DFT results

[r2SCAN] TiWCu [P3m1], neutral Cu antisite on the W site (CuW), 27-atom cell: electronic density of states near the Fermi level (within about 0.4 eV) = 1.018 states/eV per atom
[PBE] R8 Ge: electronic density of states near the Fermi level (within about 0.4 eV) = 0.159 states/eV per atom
[r2SCAN] MoCrC2 [P-3m1], neutral missing Mo atom (VMo), 36-atom cell: electronic density of states near the Fermi level (within about 0.4 eV) = 0.515 states/eV per atom
[LDA] Nb2AlC MAX phase [P63/mmc], Cd substituting for Al, under -0.75% of biaxial strain in the (0001) plane (on the ordered crystal's own axes), 1 in 8: electronic density of states near the Fermi level (within about 0.4 eV) = 0.388 states/eV per atom
[PBEsol] ZrTiN2 [R-3m], neutral B interstitial (B_{i}), 28-atom cell: electronic density of states near the Fermi level (within about 0.4 eV) = 0.365 states/eV per atom
[PBE] In4BAs2Sb3 [Cm], neutral Sb vacancy (next to 4 In), 30-atom cell: electronic density of states near the Fermi level (within about 0.4 eV) = 0.210 states/eV per atom
[PBE] AuCu5Sn6 [P-3m1]: electronic density of states near the Fermi level (within about 0.4 eV) = 0.346 states/eV per atom
[vdW-DF-cx] bcc In, Pb at a substitutional site (PbIn), 1 in 32 (remark: doubtful): electronic density of states near the Fermi level (within about 0.4 eV) = 0.567 states/eV per atom